Computed values

amorphous oxide with a metal composition of In:Ga:Zn = 4:2:3, O atom (bonded to 2 In and 2 Zn; 3.34 Å from the defect) at an O vacancy with one H 2.2 Å away (charge -1; as H on metal; the missing O was bonded to 2 In and 2 Ga; the metals nearest to the vacant site are In at 1.5 Å, Zn at 1.7 Å, In at 2.3 Å, Ga at 2.8 Å and Ga at 3.7 Å) by HSE06 on r2SCAN geometries (remark: such values missed their lab check; a learned potential made the glass; metals trap two of the electrons, and in HSE06 such forms are almost never as stable as charge +1) → NQCC C_Q for ¹⁷O -1.77 MHz
amorphous InGaZnO4 (cooled at 3 K/ps), In atom (bonded to 6 O at 2.12 to 2.30 Å), defect-free, quenched sample 6 by r2SCAN (remark: such values missed their lab check, which had only other elements; a learned potential made the glass) → ¹¹⁵In NMR quadrupolar coupling parameter C_Q -118 MHz, quadrupolar asymmetry parameter η<sub>Q</sub> 0.30